AgSnBr₃ (P2₁/m) | r2SCAN + SOC | SOC-induced valence-band spin splitting: 0.00 meV | valence-band spin-splitting constant: 0.00 eV Å | energy separation of the spin-split conduction bands: 0.00 meV | conduction band spin splitting parameter α_c: 0.00 eV Å
HfZrCoIr (F4̄3m) | r2SCAN + SOC | magnetization due to electron spin: 0.30 T
NbVW₄Mo₂ (P4̄m2) | r2SCAN (remark: metallic, and in good metals electrons carry most of the heat) | Pugh ratio (K/G): 2.26 | longitudinal wave speed c_L: 5.55 km/s | S-wave velocity V_S: 2.93 km/s | average speed of sound: 3.27 km/s | Θ_D: 389 K | amorphous limit of the lattice thermal conductivity: 1.0 W/(m K)
C12H10BrCuN6 (P-1) | r2SCAN+rVV10 | K_0: 18 GPa